First-principles data

| Crystal | Space group | Method | Result |
|---|---|---|---|
| Sc2SeP | No. 160 | PBEsol | density of states within about 0.2 eV of the Fermi energy 0.515 states/eV per atom; average Fermi velocity 3.552 10⁵ m/s; VRH shear modulus G 61.89 GPa; VRH Young's modulus 152.5 GPa; stiffness matrix element C11 166.4 GPa; stiffness matrix element C12 52.59 GPa |
| BaMg2AgGe | No. 107 | vdW-DF-C09 | density of states within about 0.2 eV of the Fermi energy 0.440 states/eV per atom |
| TiNbIn | No. 107 | PBEsol | density of states within about 0.2 eV of the Fermi energy 1.173 states/eV per atom; average Fermi velocity 2.393 10⁵ m/s; direction-averaged Drude plasma frequency 3.506 eV; unscreened plasma energy in the basal plane 3.901 eV; c-axis unscreened plasma energy 2.539 eV; ρ_0λ averaged over transport directions 11.52 10⁻¹⁶ Ω m² |
| ScCo2Pb | Fm-3m | HSE06 | density of states within about 0.2 eV of the Fermi energy 0.469 states/eV per atom; spin polarization around the Fermi energy -58.40 %; highest spin magnetic moment among all atomic sites 1.857 μ_B |